## MgAuSb in F-43m, (110) surface, 13.7 Å film
PBEsol results
surface energy: 0.71 J/m²

## Mg2Y3In in P4/mmm, (110) surface, 5.3 Å film
PET-OMAD-S (machine-learned potential) results
surface energy: 0.94 J/m²

## rhombohedral Sc-Pt-Ag compound Sc4Pt2Ag in R-3m, No. 166, (0001) slab, 7.4 Å thick
r2SCAN results
surface energy: 1.08 J/m²

## FeCo3Pd3 in Imm2, (100) surface, 6.6 Å film
HSE06 results
remark: doubtful: it includes the strain energy of another functional's geometry
surface energy: 1.67 J/m²

## orthorhombic Ba3Cu2O5 (barium copper oxide) in Immm, No. 71, (010) slab, 8.1 Å thick
MACE-MPA-0 (machine-learned potential) results
surface energy: 0.54 J/m²

## tetragonal Fe-Co-Pd compound Fe3Co2Pd in P4/mmm, No. 123, (110) slab, 5.8 Å thick
PBEsol results
surface energy: 2.49 J/m²

## hexagonal Ru-Rh compound RuRh3 in P63/mmc, No. 194, (0001) slab, 4.3 Å thick
HSE06 results
remark: doubtful: it includes the strain energy of another functional's geometry
surface energy: 2.29 J/m²

## tetragonal Tl2CdGeS4 in I-42m, No. 121, (100) slab, 11.5 Å thick
HSE06 results
surface energy: 0.14 J/m²

## InBNP in Cm, (010) surface, 4.5 Å film
PBEsol results
remark: doubtful: the cells may differ in a second way, such as a distortion that only some of them made, so their differences needn't come from the stated change
surface energy: 0.44 J/m²

## tetragonal Fe-Co-Pd-Ni compound Fe5Co3PdNi in P4mm, No. 99, (110) slab, 7.6 Å thick
HISS results
remark: doubtful: it includes the strain energy of another functional's geometry
surface energy: 1.86 J/m²

## LiTaCoAl in F-43m, (110) surface, 4.2 Å film
PET-OMat-S (machine-learned potential) results
surface energy: 1.83 J/m²

## orthorhombic Cr-Ir compound CrIr in Cmmm, No. 65, (100) slab, 8.6 Å thick
SevenNet-l3i5 (machine-learned potential) results
surface energy: 3.12 J/m²

## PbCd2ZnSe4 in Cm, (010) surface, 6.4 Å film
PET-MAD-S 1.6 (machine-learned potential) results
surface energy: 0.26 J/m²

## tetragonal Ti4CoGe3 (titanium cobalt germanide) in I4/mcm, No. 140, (101) slab, 4.4 Å thick
HSE06 results
remark: doubtful: it includes the strain energy of another functional's geometry
surface energy: 1.77 J/m²

## monoclinic K2SCl6 in C2/m, No. 12, (001) slab, 11.1 Å thick
PET-OMAD-S (machine-learned potential) results
surface energy: 0.07 J/m²

## monoclinic HfNbTi2C4 (hafnium niobium titanium carbide) in Cm, No. 8, (010) slab, 7.8 Å thick
r²SCAN+D3(BJ)-ATM results
surface energy: 3.91 J/m²